Calculated properties

When the aqueous conversion of [Ga(NO3)(OH)(H2O)4]⁺ (octahedral, singlet, ligand bound by 1 O) to [Ga(NO3)(OH)(H2O)3]⁺ (octahedral, singlet, ligand bound by 2 O) (balanced by liquid water; ligand, in any protonation state: nitrate) is calculated with ωB97M-V/SMD//B3LYP-D4 with no outer waters (remark: not checked against measurements), the Gibbs energy change under standard-state conditions at 25 °C is 1.4 kJ/mol.
When an O atom (bonded to 2 In and 1 Ga; 2.82 Å from the defect) at an O vacancy (charge 0; the missing O was bonded to 2 Ga and 1 Zn; nearest metals Zn at 1.3 Å, Ga at 1.6 Å, Ga at 1.7 Å, Ga at 3.5 Å and In at 3.8 Å) in low-density amorphous InGaZnO4 (4.75 g/cm³) is calculated with HSE06 on r2SCAN geometries (remark: such values missed their lab check; a learned potential made the glass; the sign means little, as η is near 1), the ¹⁷O C_Q is 4.82 MHz.
We ran a collision-limit estimate on PBE0-D3(BJ) with Lindemann falloff on the gas-phase reaction CH3C(CH2)NH2 → CH3C(CH2)NH + H (remark: not checked against measurements) and found that its log k upper limit (base 10, k in s⁻¹) at 300 °C and 100 Pa N2 is -16.5.
When monoclinic (P21/c) ZrO2 with Ce on 6.25% of the cation sites (clamped to the polar phase's (001) plane at 0% biaxial strain, in its own lowest orientation, one quasi-random Zr30Ce2O64 cell) is calculated with r2SCAN+rVV10 (remark: not checked against measurements), the film energy relative to the polar orthorhombic phase (Pca2_1) film is -16.3 meV per formula unit.
When a Zn atom (bonded to 4 O; 3.99 Å from the defect) at an O vacancy (charge +2; the missing O was bonded to 1 In and 3 Zn; nearest metals In at 2.1 Å, Zn at 2.3 Å, Zn at 2.7 Å, Zn at 3.1 Å and Zn at 3.2 Å) in non-crystalline In-Zn oxide of metal composition In:Zn = 1:3 is calculated with HSE06 on r2SCAN geometries (remark: such values missed their lab check; a learned potential made the glass), the C_Q (e²qQ/h) of ⁶⁷Zn is -19.1 MHz.
When polar orthorhombic HfO2 (space group 29) with cation-site Mg at 3.12% and compensating O vacancies on 1.56% of the O sublattice (one Hf31MgO63 quasi-random supercell as a single-domain (111) film, equibiaxial strain of -1%, Voigt axes set with 1 on the long axis and 3 on the polarization vector counted from the fluorite structure) is calculated with LDA (remark: not checked against measurements), the piezoelectric tensor element e33 is -1.51 C/m², the piezoelectric tensor element e31 is -1.01 C/m², the piezoelectric tensor element e32 is -1.34 C/m², the piezoelectric tensor element e15 is -0.13 C/m² and the piezoelectric tensor element e24 is 0.69 C/m².
When a silicon dangling bond back-bonded to one oxygen and two germanium atoms near the interface of HfO2/SiO2 on Si0.75Ge0.25(001) biaxially strained to match silicon (0.4 Å into the Si0.75Ge0.25 from interface 4, the lower (001) face of Si0.75Ge0.25 against SiO2, total charge 0, reaction: among the atoms of Si-H + HCl, a step that breaks Si-H, O-H and Hf-Cl and forms Si-Cl and H-H) is calculated with RPBE + transition-state theory with a kT/h prefactor (remark: one path at one site in one model; a more direct path may be much lower; the products have a lower arrangement; not checked against measurements), the log10(k_rev/s⁻¹) with zero-point energy correction at 125 °C is 2.3 and the log10(k_rev/s⁻¹) with zero-point energy correction at 400 °C is 6.9.
When an excess Si atom in non-crystalline Cu50Ta50 (inserted into the largest voids, then relaxed, average over sites) is calculated with RPBE on r2SCAN geometries (remark: the same calculation in r2SCAN missed its lab check; a learned potential made the glass; other atoms move most in some hops; single hops understate the barrier to diffusion), the migration barrier of the lowest-energy single hop, relative to its starting site is 0.77 eV.
We ran PBE0-D3(BJ) on r2SCAN+rVV10 geometries on the reaction Si-Si + HF → Si-F + H-Si of one molecule with one Si-Si bond in silicon-rich hydrogenated amorphous silicon nitride (SiN:H) with 13% H (modelled as Si52N56H16) (at one 2.44 Å bond picked for a low product, with the attacked Si bonded to 3 N and 1 Si, and the leaving Si to 3 N and 1 Si at angles of 90°, 114° and 119° to the bond) (remark: the glass is a bond-switching model) and found that its computed Eg(Γ) before the molecule arrives is 3.99 eV, its computed Γ-point electronic gap of the cell in the initial state (molecule in place, not yet reacted) is 3.96 eV and its computed Γ–Γ gap of the periodic cell in the product configuration is 3.97 eV.
When the reaction Hthd → thd* + H* (by O-H scission; Hthd = 2,2,6,6-tetramethyl-3,5-heptanedione (enol)) on bare Mo(110) slab (A = 1.54 nm² per cell) is calculated with optB88-vdW//r2SCAN+rVV10 (remark: not checked against measurements), the reaction energy with the products still adsorbed, referenced to the separated reactants is -4.03 eV.
We ran B3LYP-D4/C-PCM with no outer waters on aqueous [Ti(C4H4O6)(OH)2(H2O)2] (distorted octahedral, singlet, ligand bound by 1 alcohol O and 1 carboxyl O, protonated at alcohol O and carboxyl O; ligand, in any protonation state: L-tartrate) and found that its bond length from Ti to the ligand's alcohol O is 1.848 Å, its distance from the Ti center to the coordinated carboxyl oxygen is 2.062 Å, its shortest Ti–O(hydroxide) distance is 1.828 Å, its max. titanium–hydroxide bond length r(Ti–OH) is 1.836 Å, its shortest Ti–OH2 bond length is 2.147 Å and its d_max(Ti–OH2) is 2.281 Å.
We ran r2SCAN with HSE06 band edges + a polaron self-interaction correction on Al on Hf's site in HfSiO4 (I41/amd) (remark: a charge may not be stable; such peaks were too low in GaN; this method missed its lab check on levels) and found that its luminescence band maximum for radiative capture of an electron by the defect with charge 0 is 4.71 eV.
We ran PBEsol on a copper film strained to the in-plane lattice constant of bare TiN(100) (remark: the same calculation in r2SCAN+rVV10 missed its lab check on wetting) and found that its per-atom energy of deposited monolayer 1 relative to the unstrained bulk metal (negative if the film wets the substrate) is 1.07 eV, its ΔE per atom for adding monolayer 2 from unstrained bulk metal is -0.24 eV, its ΔE per atom for adding monolayer 3 from unstrained bulk metal is 0.09 eV, its energy per unit area to cover the bare substrate with one monolayer taken from the bulk metal is 1.92 J/m² and its monolayer binding energy per adatom, relative to atoms in vacuum, for the first ML (> 0 if bound) is 3.01 eV.
We ran optB88-vdW//rev-vdW-DF2 on the reaction Zr(Cp)* → Zr(cyclo[CCHCHCHCH])* + H* on Si-terminated ZrSi2(021) (axes c < a < b) (remark: the same calculation in rev-vdW-DF2 missed its lab check) and found that its barrier height from the adsorbed reactant to the transition state is 1.83 eV.
We ran r2SCAN+rVV10 on initially clean Al(111) after adsorption of 14.5 N atoms per nm² (surface area of 0.83 nm² per cell) (remark: a rebuilt layer, which a real surface needn't reach) and found that its mean Bader charge of added N bonded to 3 Al is -2.46 e and its average N–Al bond length of added N bonded to 3 Al is 1.785 Å.
When a Rh interstitial (Rh_i) in beta-silicon nitride (P63/m, No. 176) (total spin moment of 2 μB in the +1 charge state and 1 μB in the 0 charge state) is calculated with HSE06 + one-dimensional multiphonon theory (remark: from an extrapolated curve; other routes probably dominate; such values missed their lab check badly, and real capture can be far faster), the direct non-radiative multiphonon capture cross-section for electrons at 300 K, defect initially in charge state +1 is 2.4e-24 cm², the direct non-radiative multiphonon capture cross-section for electrons at 150 K, defect initially in charge state +1 is 2.1e-24 cm², the direct non-radiative multiphonon capture cross-section for electrons at 450 K, defect initially in charge state +1 is 5.6e-24 cm², the direct multiphonon rate coefficient for electron capture at T = 300 K into the defect with initial charge q = +1 is 3.3e-17 cm³/s and the apparent activation energy for thermally activated electron capture, from σn(T) near 300 K, capture at charge +1 is 0.03 eV.